A neutral Pd vacancy (site 2 of 4) in Pd9Cu2Bi in P4/mmm (24-atom cell) was studied in v2-sregTM, where its density of states within about 0.4 eV of the Fermi level equals 0.802 states/eV per atom.
Ag5Al7 in Pm was studied in r2SCAN+SOC, where its density of states within about 0.4 eV of the Fermi level equals 0.302 states/eV per atom.
Within hybrid DFT (HSE06), calcium-site yttrium (Y_Ca) in Ca2Pd3Ag in R-3m, no. 166 (12.5% Y) is found to have a density of states within about 0.4 eV of the Fermi level of 0.313 states/eV per atom.
Nitrogen-site carbon (C_N) (site 1 of 7) in Ta3Nb4N7 in Amm2, no. 38 (14.3% C) was studied in r2SCAN+SOC, where its density of states within about 0.4 eV of the Fermi level equals 0.259 states/eV per atom.
Oxygen-site carbon (C_O) in Sc5O2 in C2/c, no. 15 (25% C) was studied in HSEsol, where its density of states within about 0.4 eV of the Fermi level equals 0.706 states/eV per atom.
ZrNbN2 in P6_3mc, no. 186 was studied in DFT (PBEsol), where its density of states within about 0.4 eV of the Fermi level equals 0.367 states/eV per atom, its shear modulus (Hill average) equals 157.9 GPa, its Young's modulus (Hill average) equals 400.8 GPa, its elastic constant C11 equals 467.1 GPa, its elastic constant C12 equals 160.5 GPa and its elastic constant C13 equals 209.1 GPa.
In substituting for Mg in MgHf2Zr in P4mm (1 in 9) was studied in HSE12, where its density of states within about 0.4 eV of the Fermi level equals 0.666 states/eV per atom.
A neutral Pt vacancy in La2PtAl3 in R-3m (24-atom cell) was studied in DFT (PBEsol), where its density of states within about 0.4 eV of the Fermi level equals 0.597 states/eV per atom.
Magnesium-site zinc (Zn_Mg) in MgSc2Ni in P4/mmm, no. 123 (1 in 8) was studied in DFT (r2SCAN), where its density of states within about 0.4 eV of the Fermi level equals 0.702 states/eV per atom.
Within DFT (LDA), V10Si6C in P-31m, no. 162 is found to have a density of states within about 0.4 eV of the Fermi level of 0.716 states/eV per atom.
Within DFT (PBEsol), silicon-site germanium (Ge_Si) (next to 5 Si, 1 V and 4 W) in VWSi4 in P4/mmm, no. 123 (1 in 16) is found to have a density of states within about 0.4 eV of the Fermi level of 0.311 states/eV per atom.
Within DFT (r2SCAN), ruthenium-site gallium (Ga_Ru) in pyrite-type ruthenium dioxide (1 in 8) is found to have a density of states within about 0.4 eV of the Fermi level of 0.526 states/eV per atom.
O substituting for N (next to 3 Hf and 3 Zr) in Hf3ZrC3N in Cm (1 in 6) was studied in hybrid DFT (HSE06), where its density of states within about 0.4 eV of the Fermi level equals 0.145 states/eV per atom.
Within LAK, a neutral rhodium-on-hafnium antisite (Rh_Hf) in HfRhNiSn in F-43m, no. 216 (32-atom cell) is found to have a density of states within about 0.4 eV of the Fermi level of 0.648 states/eV per atom.
SrPdSb in P6_3/mmc, no. 194 was studied in hybrid DFT (HSE06), where its density of states within about 0.4 eV of the Fermi level equals 0.570 states/eV per atom.
Within HSEsol, a neutral tin-on-zinc antisite (Sn_Zn) (next to 2 Sn and 2 Zn) in Sr2Zn5Sn3 in P4mm, no. 99 (30-atom cell) is found to have a density of states within about 0.4 eV of the Fermi level of 0.208 states/eV per atom.
Within rMS-RPBEl, ordered HfSe1.8Te0.2 in P3m1, no. 156 is found to have a density of states within about 0.4 eV of the Fermi level of 0.175 states/eV per atom.
Within HISS, a neutral aluminum self-interstitial (Al_i) in Ag7Al in Fm-3m, no. 225 (32-atom cell) is found to have a density of states within about 0.4 eV of the Fermi level of 0.233 states/eV per atom.
Within hybrid DFT (HSE06), molybdenum-site vanadium in Mo2Ga2C in P6_3/mmc, no. 194 (25% V) is found to have a density of states within about 0.4 eV of the Fermi level of 0.358 states/eV per atom.
Within WC, CoCuAl2 in Cmme, no. 67 is found to have a density of states within about 0.4 eV of the Fermi level of 0.166 states/eV per atom.
Ti6IrPd in Pm-3, no. 200 was studied in DFT (PBEsol), where its density of states within about 0.4 eV of the Fermi level equals 1.334 states/eV per atom.
Within r2SCAN+rVV10, a neutral Ni vacancy (next to 4 Ga and 8 Ni) in Ni5Cu2Ga in I4/mmm (32-atom cell) is found to have a density of states within about 0.4 eV of the Fermi level of 0.826 states/eV per atom, a spin polarisation near the Fermi level of -38.54 %, a net spin moment of the cell of 5.418 μB and a largest spin moment on one atom of 0.552 μB.
Within OFR2, Sr3Ir4Ga4 in I-42m is found to have a density of states within about 0.4 eV of the Fermi level of 0.554 states/eV per atom.
Ba substituting for Sr in Sr2Pt4GaAl3 in C222 (1 in 6) was studied in DFT (PBEsol), where its density of states within about 0.4 eV of the Fermi level equals 0.498 states/eV per atom.